* bond scission in adsorbed CCCC to give 2 C2* on Rh(211): optB88-vdW//rev-vdW-DF2 (remark: the same calculation in rev-vdW-DF2 missed its lab check) energy barrier for the surface reaction from the adsorbed initial state 0.72 eV
* CH2NH(ads) → CHNH(ads) + H(ads) on the Mo(321) surface: r2SCAN+rVV10//rev-vdW-DF2 (remark: the same calculation in rev-vdW-DF2 missed its lab check) energy barrier for the surface reaction from the adsorbed initial state 0.49 eV, transition-state energy referenced to the vapour-phase reactant -2.47 eV
* reaction Co(iPr-amd)* → Co(CH3CH(CH2)NC(CH3)NCH(CH3)CH3)* + H* on Al/Co-terminated CoAl(110), iPr-amd: N,N'-diisopropylacetamidinate: optB88-vdW//rev-vdW-DF2 (remark: the same calculation in rev-vdW-DF2 missed its lab check; the program warned about an electronic state) energy barrier for the surface reaction from the adsorbed initial state 0.90 eV
* the reaction CO* → C* + O* on Pt(111): r2SCAN+rVV10//rev-vdW-DF2 (remark: the same calculation in rev-vdW-DF2 missed its lab check) energy barrier for the surface reaction from the adsorbed initial state 3.54 eV, transition-state energy referenced to the vapour-phase reactant 1.39 eV
* CH2CH(CH)O* → CH2CHO* + CH* on Ir(111): rev-vdW-DF2 (remark: this method missed its lab check) energy barrier for the surface reaction from the adsorbed initial state 0.36 eV
* SiFCH3* dissociation to SiCH3* + F* on the CoSi(100) surface exposing both Co and Si: r2SCAN+rVV10//rev-vdW-DF2 (remark: the same calculation in rev-vdW-DF2 missed its lab check; the slab's lower magnetic state isn't used) energy barrier for the surface reaction from the adsorbed initial state 0.38 eV
* Ta(CO)4(ads) → Ta(CO)3(ads) + CO(ads) on Al3Ta(110) with Al termination: rev-vdW-DF2 (remark: this method missed its lab check) energy barrier for the surface reaction from the adsorbed initial state 0.49 eV
* H atom transfer from adsorbed CH3CH2CH2 to the Si-terminated TaSi2(10-12) surface, leaving CH3CH2CH*: rev-vdW-DF2 (remark: this method missed its lab check) energy barrier for the surface reaction from the adsorbed initial state 0.76 eV
* CHNC(CH3)NC(ads) → CNC(CH3)NC(ads) + H(ads) on the Ru(0001) surface: r2SCAN+rVV10//rev-vdW-DF2 (remark: the same calculation in rev-vdW-DF2 missed its lab check) energy barrier for the surface reaction from the adsorbed initial state 0.17 eV
* surface reaction Ir(CH2CHCH2)3_ads → Ir(CH2CHCH2)2(CH2CHCH)_ads + H_ads on IrAl(110), Al/Ir termination: RPBE//rev-vdW-DF2 (remark: the barrier may be too low, as DFT didn't follow the whole path; the reactant is unbound in this method, so this means little) energy barrier for the surface reaction from the adsorbed initial state 0.32 eV
* reaction CO* → C* + O* on Ni/Si-terminated NiSi(010) (axes b < a < c): rev-vdW-DF2 (remark: this method missed its lab check) energy barrier for the surface reaction from the adsorbed initial state 1.16 eV, transition-state energy referenced to the vapour-phase reactant -0.07 eV
* CH3CH2C(ads) → CH3CHC(ads) + H(ads) on tetragonal MoSi2(110) (Mo/Si termination): optB88-vdW//rev-vdW-DF2 (remark: the same calculation in rev-vdW-DF2 missed its lab check) energy barrier for the surface reaction from the adsorbed initial state 0.63 eV
* H atom transfer from adsorbed RuH(PF3)3 to the Al-terminated RuAl(100) surface, leaving Ru(PF3)3*: rev-vdW-DF2 (remark: this method missed its lab check) energy barrier for the surface reaction from the adsorbed initial state 0.62 eV
* reaction Al(CH3)(Cp)* → Al(CH3)* + (Cp)* on Al-terminated θ-CuAl2(001): r2SCAN+rVV10//rev-vdW-DF2 (remark: the same calculation in rev-vdW-DF2 missed its lab check; a bond is so stretched that an adsorbate may be little more than its pieces) energy barrier for the surface reaction from the adsorbed initial state 0.01 eV
* the reaction Ru(Me-amd)2* → Ru(Me-amd)* + Me-amd* on Ru/Si-terminated CsCl-type RuSi(110), Me-amd: N,N'-dimethylacetamidinate: optB88-vdW//rev-vdW-DF2 (remark: the same calculation in rev-vdW-DF2 missed its lab check; the barrier may be far too high, as the path may not begin at the reactant's lowest pose) energy barrier for the surface reaction from the adsorbed initial state 1.04 eV
* H atom transfer from adsorbed SiHF3 to the Si-terminated CoSi2(111) surface, leaving SiF3*: rev-vdW-DF2 (remark: this method missed its lab check; DFT didn't follow the whole path) energy barrier for the surface reaction from the adsorbed initial state 0.53 eV, transition-state energy referenced to the vapour-phase reactant 0.32 eV